First-principles data

PBEsol run on Ru [P63/mmc, #194], Cu impurity on the (0001) surface, Cu adatom attached to the close-packed A step (square microfacet), one per 8.1 Å of step, unreconstructed vicinal (01-19) surface, alternating A and B steps, mean terrace width 10.5 Å finished: height above the unrelaxed step edge = -0.13 Å, offset from the unrelaxed step edge towards the lower terrace = 2.16 Å, shortest Cu-Ru distance = 2.50 Å
PBEsol run on Mo [Im-3m], adsorbed atomic H on the (110) surface, unreconstructed, with the step along [1-11], on the vicinal (5 4 -1) surface with terraces 11.5 Å wide, one H per 8.1 Å of step, with H at the step, bonded to 2 Mo of the step's foot and 1 Mo of the terrace finished: height above the unrelaxed step edge = -1.07 Å, offset from the unrelaxed step edge towards the lower terrace = 2.26 Å, shortest H-Mo distance = 1.93 Å
PBEsol run on Ag [Fm-3m, #225], atomic Cl_ads on the (111) face, stepped (332) slab, no reconstruction, step type: B (close-packed, triangular microfacet), terrace width: 13.2 Å, coverage: 1 Cl per 8.6 Å of step, site: fcc hollow at step, Ag coordination: 2 edge + 1 terrace finished: height above the unrelaxed step edge = 1.86 Å, offset from the unrelaxed step edge towards the lower terrace = -0.59 Å, shortest Cl-Ag distance = 2.53 Å
PBEsol run on Pd [Fm-3m, #225], In impurity on the (111) surface, unreconstructed stepped (332) surface, 12.7 Å wide terraces, close-packed B steps with triangular microfacets, one step-edge Pd replaced by In every 8.2 Å along the edge finished: height above the unrelaxed step edge = 0.02 Å, offset from the unrelaxed step edge towards the lower terrace = -0.04 Å, shortest In-Pd distance = 2.73 Å
PBEsol run on Ni [Fm-3m, #225], atomic O_ads on the (111) face, unreconstructed (557) slab with close-packed, square-faceted steps and 12.0 Å terraces, 1 O per 7.3 Å of step length, occupying a 3-fold fcc hollow at the step with 1 step-edge and 2 terrace Ni neighbors finished: height above the unrelaxed step edge = 1.13 Å, offset from the unrelaxed step edge towards the lower terrace = -1.39 Å, shortest O-Ni distance = 1.81 Å
PBEsol run on Cu [Fm-3m, #225], atomic F_ads on the (111) face, 12.4 Å terraces separated by type-A steps on unreconstructed (557), with one step-bound F for every 7.6 Å of step, each attached to 2 edge Cu finished: height above the unrelaxed step edge = 1.19 Å, offset from the unrelaxed step edge towards the lower terrace = 0.61 Å, shortest F-Cu distance = 1.93 Å